Computed values

* tetragonal tantalum digermanide (TaGe2) in P4/nmm: PET-OMAD-S (machine-learned potential) energy per atom referenced to the P6222 structure 94.68 meV per atom